Calculated properties

At the r2SCAN+rVV10 level, ZnSnBi2 (001) in I-42d, No. 122 (top layer a half layer of Bi, then ZnSn) shows a surface energy per unit area of 0.63 J m-2.

At the r2SCAN+rVV10 level, alpha-germanium telluride (11-20) (top layer GeTe, then GeTe) shows a surface energy per unit area of 0.49 J m-2.

According to r²SCAN, BaHg (100) in Pm-3m, No. 221 (top layer a half layer of Hg, then Ba) has a surface energy per unit area of 0.61 J m-2.

According to r²SCAN, Y3Au2Al (103) in P4/mmm, No. 123 (top layer Y3Au2Al, then Y3Au2Al) has a surface energy per unit area of 1.09 J m-2.